Calculated properties

According to r²SCAN, P(Si)–Be(Si) in 4H-silicon carbide (4H polytype, charge 0, C1 symmetry, local vibrational mode: the 3rd highest of 3, mainly a stretch of C-Be, in a phonon gap) (remark: its lab check passed, but had no case like this) has an isotope shift of the harmonic wavenumber (¹³C in place of ¹²C at a C 1.78 Å from the defect's P) of -13.9 cm-1.